First-principles data

Task: estimate the PBE result for PbSnTe2 [P4/mmm, tetragonal].
Answer: ρ 7.100 g/cc, average nearest-neighbor distance 3.239 Å, lattice parameter a 4.581 Å, unit-cell edge length c 6.477 Å and ⟨d⟩ from the Te site to its 6 NNs 3.239 Å

Q: What does LDA give for MgSiPAs [R3m, rhombohedral]?
A: The formation enthalpy is -0.10 eV per atom.

Task: estimate the AM05 result for Sr2ZrHfO6 [Amm2] (remark: doubtful).
Answer: directionally averaged hole effective mass (harmonic mean) 1.299 m₀

Q: What does PBEsol give for MoPtSi [I4mm, tetragonal]?
A: The ρ is 12.48 g/cc, the average nearest-neighbor distance is 2.548 Å, the lattice parameter a is 2.955 Å, the unit-cell edge length c is 9.723 Å and the ⟨d⟩ from the Pt site to its 10 NNs is 2.742 Å.

Q: What does PBEsol give for CsSrBr3 [Pnma, orthorhombic] (-1.5% uniaxial strain along [010])?
A: The E_strain is 0.825 meV/atom and the uniaxial stress (tension positive) is -0.394 GPa.

Task: estimate the r2SCAN result for PdAuAg6 [P4/mmm, tetragonal] (-2% uniaxial strain along [001]).
Answer: lattice parameter a 4.118 Å, unit-cell edge length c 7.995 Å, ρ 11.64 g/cc, average nearest-neighbor distance 2.859 Å, distance from gold to the closest atom in its first coordination shell 2.891 Å and first-shell Au bond distance (max.) 2.912 Å

Task: estimate the PBE+rVV10L result for Cu6PtGa [P4/mmm, tetragonal] (remark: doubtful: it includes the strain energy of another functional's geometry).
Answer: formation enthalpy -0.12 eV per atom

Q: What does HSE06@PBE give for Li2AgSb [Cmcm] (+2.4% biaxial strain in the (001) plane, other dimensions held)?
A: The calculated electronic band gap is 0.69 eV.

In the lab, LaMg (Pm-3m) shows a formation enthalpy of -24.3 kJ/mol, or -0.126 eV/atom (298 K).
Task: estimate the PBE result for CsCl-type LaMg.
Answer: formation enthalpy -0.12 eV per atom

Q: What does r2SCAN give for BaCaTi2O6 [P4/mmm, tetragonal] (at 8 GPa)?
A: The calculated smallest direct gap is 2.572 eV.

Task: estimate the PBE result for TaMoGeSi3 [Amm2, orthorhombic] (+1.5% biaxial strain in the (001) plane).
Answer: DOS within ~0.2 eV of EF 0.264 states/eV per atom

Task: estimate the PET-OMAD-S (machine-learned potential) result for NbSeTe [P-6m2, hexagonal] (P-6m2 order with 35% unlike pairs) (remark: doubtful: it includes the strain energy of another functional's geometry).
Answer: formation enthalpy -0.66 eV per atom

Task: estimate the PBEsol result for PtAgCu2 [P2, monoclinic].
Answer: ⟨d⟩ from the Pt site to its 12 NNs 2.694 Å

Q: What does GFN1-xTB (tight binding) give for SnMo3S8 [P-6m2, hexagonal] (remark: doubtful: it relaxed to a cell whose proportions differ from the given one's by over 8%)?
A: The volume is 17.5 Å³ per atom.

Q: What does r2SCAN give for Ta2W2CN3 [Imm2, orthorhombic] (+2.4% uniaxial strain along [100])?
A: The DOS within ~0.2 eV of EF is 0.236 states/eV per atom, the E_strain is 11.22 meV/atom and the uniaxial stress (tension positive) is 14.08 GPa.

Q: What does PBEsol give for MgSiO3 [C2/m]?
A: The softest optical mode frequency at q = 0 (negative if unstable) is 164.4 cm⁻¹.

Task: estimate the r2SCAN result for Mo3Si5C8 [P3m1, trigonal] (+1% biaxial strain in the (10-10) plane).
Answer: volume 11.5 Å³ per atom

Task: estimate the PET-OMat-S (machine-learned potential) result for GaAlN2 [P3m1, trigonal].
Answer: energy per atom referenced to the Pmn21 structure 3.16 meV/atom

Q: What does r2SCAN give for BiTaTe4 [R-3m]?
A: The calculated electronic band gap is 0.00 eV.

Q: What does revPBE+D3(BJ) give for In2TeSe [R3m] (remark: doubtful: the gap is so narrow that the bands may be crossed or inverted)?
A: The calculated electronic band gap is 0.12 eV.

Task: estimate the PBEsol result for NbWCN [Pmm2] (-4.5% biaxial strain in the (010) plane, other dimensions held).
Answer: DOS within ~0.2 eV of EF 0.113 states/eV per atom, E_strain 139.0 meV/atom and direction-averaged in-plane stress σip (positive for tension) -51.72 GPa

Task: estimate the MACE-MPA-0 (machine-learned potential) result for SnGeSi4N8 [Pm, monoclinic].
Answer: volume 11.9 Å³ per atom

Task: estimate the PET-OMat-S (machine-learned potential) result for Sn2HgSeTe2 [P3m1, trigonal].
Answer: C11 50.96 GPa, C12 39.06 GPa, C13 36.60 GPa, C33 55.88 GPa and C44 -5.76 GPa

Q: What does r2SCAN give for LaMnGa2 [P4/mmm, tetragonal] (+2.4% biaxial strain in the (001) plane, other dimensions held)?
A: The net spin moment is 0.90 Bohr magnetons per atom.